First-principles data

[r²SCAN] PuHSe (P-6m2): Fermi-level DOS projected onto Pu 6d orbitals (per eV per Pu atom) = 0.018, Fermi-level DOS projected onto Pu 5f orbitals (per eV per Pu atom) = 0.33, Fermi-level DOS projected onto H 1s orbitals (per eV per H atom) = 0.00, Fermi-level DOS projected onto Se 4p orbitals (per eV per Se atom) = 0.025
[r²SCAN] ScAu2Sb (P4/mmm, No. 123): Fermi-level DOS projected onto Sc 3d orbitals (per eV per Sc atom) = 0.81, Fermi-level DOS projected onto Au 5d orbitals (per eV per Au atom) = 0.11, Fermi-level DOS projected onto Sb 5s orbitals (per eV per Sb atom) = 0.014, Fermi-level DOS projected onto Sb 5p orbitals (per eV per Sb atom) = 0.21